DFT-PBEsol gives ⅔ H + ⅓ Cl on Si(111) at +0.5% strain a grafting energy of -0.225 eV per site.

DFT-PBEsol predicts that CH₃-terminated Si(111) at a strain of +0.5% has a grafting energy of 0.380 eV per site.